Simulation summary

Within PBEsol, the (-101) twin boundary in monoclinic HfO2 (remark: not checked against measurements) is found to have a grain boundary energy per unit area of 0.704 J/m².